Within PET-OMat-S (machine-learned potential), a sheet of WSeTe (-0.5% biaxial strain in its plane) is found to have a lowest zone-center optical phonon frequency (negative if imaginary) of 136.0 cm⁻¹.

Within MACE-MPA-0 (machine-learned potential), CsLiO (space group Cmcm) (remark: doubtful: it relaxed to a cell whose proportions differ from the given one's by over 8%) is found to have a lowest zone-center optical phonon frequency (negative if imaginary) of 42.75 cm⁻¹.

orthorhombic ZnCdAs4 (space group F222) was studied in r2SCAN meta-GGA, where its lowest zone-center optical phonon frequency (negative if imaginary) equals 48.91 cm⁻¹.

Within SevenNet-0 (machine-learned potential), orthorhombic PdPtFe2 (space group Pmmm) is found to have a lowest zone-center optical phonon frequency (negative if imaginary) of 64.12 cm⁻¹.

Within SevenNet-l3i5 (machine-learned potential), trigonal Ru2CrVN4 (space group P3m1) (remark: doubtful: it relaxed to a cell whose proportions differ from the given one's by over 8%) is found to have a lowest zone-center optical phonon frequency (negative if imaginary) of -70.29 cm⁻¹.

Sb2Hf2O7 (space group Fd-3m) was studied in SevenNet-0 (machine-learned potential), where its lowest zone-center optical phonon frequency (negative if imaginary) equals -233.6 cm⁻¹.

Within PET-OMat-S (machine-learned potential), trigonal Te is found to have a lowest zone-center optical phonon frequency (negative if imaginary) of 78.83 cm⁻¹.

ZrSiS (space group P4/nmm) (+2.4% biaxial strain in the (001) plane) was studied in DFT (PBEsol), where its lowest zone-center optical phonon frequency (negative if imaginary) equals 123.7 cm⁻¹.

Within PET-OMat-S (machine-learned potential), trigonal Nb4Zr2C3 (space group P-3m1) is found to have a lowest zone-center optical phonon frequency (negative if imaginary) of 44.46 cm⁻¹.

orthorhombic MoW (space group Cmmm) (biaxial ε∥ = -0.75%, (010) plane) was studied in EAM (force field), where its lowest zone-center optical phonon frequency (negative if imaginary) equals 156.3 cm⁻¹.

Within MACE-MPA-0 (machine-learned potential), SnC2SiO8 (space group Immm) (remark: doubtful: it relaxed to a cell whose proportions differ from the given one's by over 8%) is found to have a lowest zone-center optical phonon frequency (negative if imaginary) of -296.1 cm⁻¹.

orthorhombic SbNbS4 (space group Cmmm) was studied in PET-OMAD-S (machine-learned potential), where its lowest zone-center optical phonon frequency (negative if imaginary) equals -124.4 cm⁻¹.